Computed values

1. gaseous iPr-amd, name: the neutral radical of the N,N'-diisopropylacetamidinato ligand: ωB97X-D3(BJ) highest Hirshfeld spin population on one CH3 group 0.01, Hirshfeld spin population on the C atom that bears no H -0.06, lowest Hirshfeld spin population on one N atom 0.43, highest Hirshfeld spin population on one N atom 0.50, Hirshfeld spin population on each CH group 0.03